hexagonal BiIr6Sn5 (P-62m) | DFT (r2SCAN) | intrinsic resistivity at 300 K 13 micro-ohm cm
double perovskite InO6SbSr2 | ensemble Monte Carlo (on r2SCAN's valleys corrected by HSE06) | electron v_avg from x = 0 to 50 nm under an applied field of 300 kV/cm 1.53 10⁷ cm/s | v_drift (electrons, F = 300 kV/cm) 1.59 10⁷ cm/s
orthorhombic O5Sb2Si (Cmc2_1) | DFT (r2SCAN) | cell volume per atom 14 A^3/atom
tetragonal CF4InN2Ta (I-4m2) | G0W0@r2SCAN (with r2SCAN's spin-orbit coupling added) | computed direct bandgap Eg,dir (G0W0 with SOC) 4.99 eV | computed G₀W₀+SOC gap difference Eg(direct) − Eg(fundamental) 0.03 eV
CuZn2ScO4 (P-3m1), temperature: 300 | DFT (r2SCAN) | lattice thermal conductivity κL in the c direction at 300 K from the phonon BTE with the r2SCAN functional 13.10 W/(m K)
MgZn7Te8 (F-43m) | DD-r2SCANH with spin-orbit coupling | computed band gap 2.3 eV
monoclinic AlInMgO8Zn4 (P2_1/c) | DFT (r2SCAN) (remark: or more) | mh* along the heaviest direction 50 m_0
rhombohedral CdHf2N4Sr (R-3m) | hybrid DFT (HSE06) | computed band gap 1.8 eV
orthorhombic COY3 (Fddd) | DFT (PBEsol) | electron-phonon-coupling-weighted log-average phonon energy 25.3 meV | twice the first moment of the Eliashberg function α²F(ω) 345 meV²
rhombohedral Li2N7Y6 (R-3m) | DFT (r2SCAN) (remark: the magnetic order is undecided) | magnetic moment 0.0 μB/atom
orthorhombic FeMnO3 (Ibca) | r2SCAN+U | density ρ 5.00 g cm⁻³ | energy relative to the most stable decomposition products 17 meV per atom; vs expt.: FeMnO3 (bixbyite, Ia-3): density 4.945 g/cm³
trigonal Be4Te5Zn (P3m1), temperature: 300 | DFT (r2SCAN) | lattice thermal conductivity κL in the c direction at 300 K from the phonon BTE with the r2SCAN functional 13.96 W/(m K) | r2SCAN gain in phonon thermal conductivity at 300 K with all elements monoisotopic 23.3 %
rhombohedral AlPSi2 (R3m), temperature: 300, grain: 20 | Boltzmann equation in r2SCAN+rVV10 | Tr(κL)/3 at 300 K from DFT (r2SCAN) and the Boltzmann transport equation 89.63 W/(m K) | r2SCAN BTE phonon thermal conductivity κph in the direction of poorest heat conduction at 300 K 79.01 W/(m K) | κL,max/κL,min at 300 K (r2SCAN, BTE) 1.20 | mean relative spectral width of the phonon modes at 300 K from Boltzmann transport theory at the r²SCAN level 0.32 % | relative coherence contribution to the lattice thermal conductivity at 300 K (BTE, r2SCAN) 0.55 % | orientationally averaged lattice contribution to the thermal conductivity for a crystallite size of 20 nm at 300 K (vdW-corrected r2SCAN) 12.59 W/(m K)
tetragonal KPbTl(001) slab (P4/nmm) | DFT (r2SCAN) | surface energy σ 0.1 J/m²
monoclinic O12Si5Ti (C2) | DFT (r2SCAN) | density ρ 2.63 g cm⁻³ | energy relative to the most stable decomposition products 32 meV per atom | crystal binding energy relative to isolated atoms 6.49 eV atom⁻¹
trigonal B8N3Sc6V (P-3m1) | DFT (r2SCAN) | cell volume per atom 10 A^3/atom